When the (11-20) surface of Nb2CO (space group P-6m2) (9.0 Å film) is calculated with GGA-PBE, the surface energy is 2.49 J/m2. We ran SevenNet-l3i5 (machine-learned potential) on the (10-10) Fe2P-type Pt2Ge surface (space group P-62m) (5.9 Å thick layer) and found that its surface energy is 1.12 J/m2. When the (010) surface of TiNbSi2 (space group Immm) (4.5 Å film) is calculated with GGA-PBE, the surface energy is 1.15 J/m2. When the (100) Pb5Se4Te surface (space group C2/m) (6.3 Å thick layer) is calculated with GGA-PBE (remark: doubtful: it includes the strain energy of another functional's geometry), the surface energy is 0.43 J/m2. When the (010) surface of GeSiO4 (space group Cmmm) (6.1 Å film) is calculated with GGA-PBEsol, the surface energy is 0.89 J/m2. When the (11-20) InAlP2 surface (space group R3m) (4.0 Å thick layer) is calculated with r2SCAN+rVV10 (remark: doubtful: it includes the strain energy of another functional's geometry), the surface energy is 0.77 J/m2. When the (11-20) surface of HgZnTe2 (space group R3m) (8.9 Å film) is calculated with r²SCAN, the surface energy is 0.19 J/m2. When the (100) surface of TiPtSi2 (space group Pmn21) (8.1 Å film) is calculated with GGA-PBE, the surface energy is 1.05 J/m2. When the (101) ThCr2Si2-type BaRu2As2 surface (4.0 Å thick layer) is calculated with GGA-PBE, the surface energy is 1.16 J/m2. We ran GGA-PBE on the (11-20) IrCu surface (space group P-6m2) (8.0 Å thick layer) (remark: doubtful: it includes the strain energy of another functional's geometry) and found that its surface energy is 2.14 J/m2. When the (100) surface of PtCu2 (space group P21/m) (8.9 Å film) is calculated with GGA-PBEsol, the surface energy is 2.05 J/m2. We ran MACE-MPA-0 (machine-learned potential) on the (100) K4OI2 surface (space group I4/mmm) (10.7 Å thick layer) and found that its surface energy is 0.18 J/m2. We ran MACE-MPA-0 (machine-learned potential) on the (110) CsCl-type TiRu surface (10.9 Å thick layer) and found that its surface energy is 2.39 J/m2. We ran RPBE on the (010) PdNiGeSi surface (space group Pmc2_1) (17.7 Å thick layer) (remark: doubtful: it includes the strain energy of another functional's geometry) and found that its surface energy is 1.19 J/m2. We ran LDA on the (001) monoclinic InGaO3 surface (space group C2/m) (17.9 Å thick layer) (remark: doubtful: it includes the strain energy of another functional's geometry) and found that its surface energy is 1.65 J/m2. When the (110) NiCu2 surface (space group Fm-3m) (5.6 Å thick layer) is calculated with EAM (force field), the surface energy is 2.00 J/m2.